First-principles data

compound, system, functional, remark, result
[Cu(C3H2O4)(OH)(H2O)2]⁻ dissolved in water, "square pyramidal, doublet, ligand bound by 2 carboxyl O; ligand, in any protonation state: malonate", B3LYP-D4/C-PCM with 12 explicit outer waters, -, average distance from copper to the coordinated carboxyl oxygen 1.983 Å; mean Cu–O(hydroxido) bond length 1.924 Å; average Cu–Ow bond distance 2.187 Å; total number of HBs donated to the outer solvating waters 5; count of accepted hydrogen bonds from outer-sphere water 8
[FeF2(OH)(H2O)3]⁰(aq), "octahedral, S = 5/2", B3LYP-D4/C-PCM with 12 explicit outer waters, -, average Fe–F bond length 1.927 Å; mean Fe–O(hydroxido) bond length 1.937 Å; average Fe–Ow bond distance 2.130 Å; total number of HBs donated to the outer solvating waters 7; count of accepted hydrogen bonds from outer-sphere water 5
amorphous In-Ga-Zn oxide (In:Ga:Zn = 2:2:1), "O atom (neighbours Ga at 1.90 Å (which has 3 O), In at 2.14 Å (5 O), In at 2.14 Å (5 O); 2.89 Å from the defect) at interstitial H (charge -1; as H on metal; nearest metals Ga at 1.6 Å, In at 2.5 Å, Zn at 3.3 Å, Zn at 3.3 Å and In at 3.3 Å)", r2SCAN ΔSCF, "not checked against measurements; a learned potential made the glass; usually not the lowest form at this charge; without the cell's charged background, about 0.2 eV higher per unit of positive charge", core-electron binding energy shift ΔCEBE of O 1s from the O mean in the defect-free film -0.41 eV
a free-standing (011) film of 8 cation layers cut from polar orthorhombic (Pca21) ZrO2, "polar axis c, with 3 H2O taken up on each face and 1 × (H⁺ taken off on the positive face and H⁺ added on the negative face) per 38 Å² cell", r2SCAN+rVV10, not checked against measurements, mean Bader charge of the cations in cation layer 1 from the face the polarization points toward 2.68 e; mean Bader charge of the cations in cation layer 2 from the face the polarization points toward 2.69 e; mean Bader charge of the cations in cation layer 3 from the face the polarization points toward 2.68 e; mean Bader charge of the cations in cation layer 4 from the face the polarization points toward 2.68 e; mean Bader charge of the cations in cation layer 5 from the face the polarization points toward 2.68 e; mean Bader charge of the cations in cation layer 6 from the face the polarization points toward 2.68 e